Computed values

Ga2LaPt (#65) was studied in HSEsol, where its DOS near EF (about ±0.2 eV) equals 0.352 states/eV per atom. Within HSE06, Mn2Ni2PdPt (#123) (at 4 GPa) is found to have a DOS near EF (about ±0.2 eV) of 0.339 states/eV per atom, a spin polarization near the Fermi level of -40.19 % and a max. atomic spin moment ms of 4.206 Bohr magnetons. In3S4 (#65) was studied in r2SCAN-L, where its DOS near EF (about ±0.2 eV) equals 0.139 states/eV per atom. Within HSE06, H6InTl (#225) is found to have a DOS near EF (about ±0.2 eV) of 0.115 states/eV per atom. AuCu3-type Pt3Y was studied in PBEsol, where its DOS near EF (about ±0.2 eV) equals 0.739 states/eV per atom. CGe6Si (#156) (-3.6% biaxial strain in the (0001) plane, other dimensions held) was studied in TPSS, where its DOS near EF (about ±0.2 eV) equals 0.089 states/eV per atom. Within LDA, Ag2MgPd5 (#139) is found to have a DOS near EF (about ±0.2 eV) of 0.774 states/eV per atom. Within rMS-RPBEl, CoNiCu (P3m1) (at 12 GPa) is found to have a DOS near EF (about ±0.2 eV) of 0.914 states/eV per atom, an average Fermi velocity of 3.446 10⁵ m/s, a spin polarization near the Fermi level of -66.02 % and a max. atomic spin moment ms of 1.788 Bohr magnetons. SSbSc2 (#166) was studied in GAM, where its DOS near EF (about ±0.2 eV) equals 0.564 states/eV per atom and its average Fermi velocity equals 4.155 10⁵ m/s. CoGeMg (#129) was studied in r2SCAN, where its DOS near EF (about ±0.2 eV) equals 0.480 states/eV per atom, its G_Hill equals 58.38 GPa, its Hill Young's modulus EH equals 147.5 GPa, its C11 equals 194.7 GPa, its C12 equals 64.50 GPa and its C13 equals 61.28 GPa. Within r2SCAN, LaNiSiSn (#63) is found to have a DOS near EF (about ±0.2 eV) of 0.390 states/eV per atom. PbS2Se2W (#156) was studied in LDA, where its DOS near EF (about ±0.2 eV) equals 0.356 states/eV per atom. CdCeZn (#194) (on the lattice of CeZnIn) was studied in PBEsol, where its DOS near EF (about ±0.2 eV) equals 2.544 states/eV per atom, its spin polarization near the Fermi level equals 65.64 % and its max. atomic spin moment ms equals 0.821 Bohr magnetons. Within optB88-vdW, ordered Hf0.8Zr0.2Ag (#123) (remark: doubtful) is found to have a DOS near EF (about ±0.2 eV) of 1.013 states/eV per atom. Within rVV10+U+SOC, YRu2GaC (Cmcm) is found to have a DOS near EF (about ±0.2 eV) of 0.850 states/eV per atom. Within HSE06, Co3NbSi4 (#146) is found to have a DOS near EF (about ±0.2 eV) of 0.494 states/eV per atom. CrMoCN (P3m1) (-2% biaxial strain in the (0001) plane) was studied in WC, where its DOS near EF (about ±0.2 eV) equals 0.461 states/eV per atom and its average Fermi velocity equals 4.432 10⁵ m/s. Within v2-sregTM, Ba2In7Sn (#115) (-0.5% uniaxial strain along [110]) (remark: doubtful) is found to have a DOS near EF (about ±0.2 eV) of 0.292 states/eV per atom. Within PBEsol, AlNi2V (#123) (-1% biaxial strain in the (001) plane) is found to have a DOS near EF (about ±0.2 eV) of 0.920 states/eV per atom, an average Fermi velocity of 3.174 10⁵ m/s, a strain-induced change in total energy of 0.901 meV per atom and an average in-plane stress (σxx + σyy)/2 (tensile > 0) of -1.605 GPa. Within revTPSS, Hf7AlN2 (Fm-3m) (on the lattice of Ti7AlN2) is found to have a DOS near EF (about ±0.2 eV) of 0.677 states/eV per atom. Within r2SCAN, CCd2Ti6 (#225) (on the lattice of Ti6Al2C) is found to have a DOS near EF (about ±0.2 eV) of 1.400 states/eV per atom. MnRh2Y (#123) was studied in PBEsol, where its DOS near EF (about ±0.2 eV) equals 0.550 states/eV per atom, its average Fermi velocity equals 3.887 10⁵ m/s, its spin polarization near the Fermi level equals 33.89 %, its G_Hill equals 54.82 GPa, its Hill Young's modulus EH equals 146.1 GPa and its C11 equals 215.8 GPa. Within PBEsol+SOC, CoMnPtV (#47) (remark: doubtful) is found to have a DOS near EF (about ±0.2 eV) of 0.715 states/eV per atom, a max. atomic spin moment ms of 1.998 Bohr magnetons and a magnitude of the largest atomic orbital magnetic moment of 0.064 Bohr magnetons. Ag3BiInSn3 (#25) was studied in rMGGAC, where its DOS near EF (about ±0.2 eV) equals 0.415 states/eV per atom.